DFT results

At the r2SCAN level, the (010) surface plane of RbHgF2Br in P2_1/m (4.8 Å thick film) shows a computed energy band gap of 3.23 eV.

At the SevenNet-0 (machine-learned potential) level, MgPdGa in P-62m shows a polycrystalline shear modulus in the Voigt-Reuss-Hill approximation of 18.20 GPa, an aggregate Young's modulus Y (VRH) of 50.92 GPa, a c11 of 126.4 GPa, a c12 of 88.85 GPa, a c13 of 77.31 GPa and a c33 of 77.30 GPa.